[r2SCAN meta-GGA] Hf2Rh4Pd2B [I4/mmm]: magnitude of the Pd quadrupole coupling constant = 57.2 MHz, maximum palladium nuclear quadrupole resonance (NQR) frequency = 17.2 MHz, rhodium electric field gradient (Vzz) = -3.90 ×10²¹ V/m², electric field gradient asymmetry η at the rhodium nucleus = 0.36, boron electric field gradient (Vzz) = 0.58 ×10²¹ V/m², electric field gradient asymmetry η at the boron nucleus = 0.00
[r2SCAN meta-GGA] Zr5Pt [Cmmm]: interband contribution to ε2 at 0.5 eV = 104, interband contribution to ε2 at 0.75 eV = 81, interband contribution to ε2 at 1 eV = 56, interband contribution to ε2 at 1.25 eV = 42, interband contribution to ε2 at 1.5 eV = 30, interband contribution to ε2 at 2 eV = 20
[r2SCAN meta-GGA] CmIn [P4/mmm]: mean net atomic charge of curium from Bader analysis = 0.93 e, mean net atomic charge of In from Bader analysis = -0.93 e
[r2SCAN meta-GGA] YScAu [Pnma]: reflectance at a wavelength of 450 nm = 46 %, reflectance at a wavelength of 550 nm = 45 %, reflectance at a wavelength of 633 nm = 52 %, reflectance at a wavelength of 650 nm = 52 %
[r2SCAN meta-GGA] Mg₆CoGa₂ [Imm2, orthorhombic]: net magnetic moment μ = 0.1 Bohr magnetons per atom
[r2SCAN meta-GGA] U2Mo3Ge4 [P21/c]: ħω_p = 1.84 eV, root mean square (RMS) electron velocity on the Fermi surface = 1.78 ×10⁵ m/s, ρλ = 28.7 ×10⁻¹⁶ Ω m², min. plasma freq. = 1.69 eV, maximum plasma frequency = 2.01 eV, product of resistivity and electron mean free path along the most favourable axis = 25.1 ×10⁻¹⁶ Ω m²
[r2SCAN meta-GGA] CdBeS2 [I-42d]: mean atoms-in-molecules (AIM) basin volume for Cd = 19.2 Å3, mean atoms-in-molecules (AIM) basin volume for Be = 2.0 Å3, mean atoms-in-molecules (AIM) basin volume for S = 27.4 Å3
[r2SCAN meta-GGA] Au₈Zn₃Ga₂ [Cmmm, orthorhombic]: mean net atomic charge of Au from Bader analysis = -0.43 e, mean net atomic charge of Zn from Bader analysis = 0.65 e, mean net atomic charge of Ga from Bader analysis = 0.76 e